{"formula": "Cu3Ir", "sg": "Cmmm, No. 65", "case": "at 12 GPa", "xc": "MS2", "average DOS within approximately ±0.2 eV of the Fermi level [states/eV per atom]": 0.528, "mean carrier speed at the Fermi energy [10⁵ m/s]": 5.209}